Computed values

crystal	space group	method	remark	magnetic moment [Bohr magnetons per atom]
KHgScTe3	R3m	r2SCAN+rVV10	-	0.00
LaCaLiP2	Cmc2_1	DFT (r2SCAN)	-	0.00
InYCs2Cl6	Fm-3m	r2SCAN+rVV10	-	0.00
BaSn(BO3)2	R-3	r2SCAN+rVV10	-	0.00
La2TeI2	R-3m	vdW-DF3-opt2	-	0.00
wolframite-type MoMnO4	-	r2SCAN+U+rVV10	-	0.00
Pt2SnGeTe2	P-1	r2SCAN+rVV10	-	0.00
Tl4CuTe3	I4/mcm	r2SCAN+rVV10	-	0.00
K2Na2O3	P-6m2	hybrid DFT (HSE06)	-	0.00
Tl5Te3	I4/mcm	DFT (PBE)	-	0.00
TaTlRb2S4	Ama2	r2SCAN+rVV10	-	0.00
Mn2FeTaO6	R3	DFT (r2SCAN)	-	0.00
AlNiSc	P-62m	DFT (r2SCAN)	-	0.00
orthorhombic SrH2	-	DFT (PBE)	-	0.00
Gd4NaAs3S2	R-3m	r2SCAN+rVV10	the magnetic order is undecided	2.80
Hg3B2O6	C2/m	DFT (PBEsol)	-	0.00
Ni9O8Cl2	R-3m	DFT (r2SCAN)	the magnetic order is undecided	0.11
PaNiP	P63/mmc	DFT (r2SCAN)	-	0.00
Cd3Cs2S4	Ibam	DFT (r2SCAN)	-	0.00
Cu2O	Pn-3m	DFT (PBE)	-	0.00
Al2Ru2LaB	P4/mmm	DFT (r2SCAN)	-	0.00
TiCr2CdO6	R3	r2SCAN+U	-	0.00
VCsS2	P-1	r2SCAN+rVV10	-	0.00
tetragonal MoSrO4	-	r2SCAN+U	-	0.00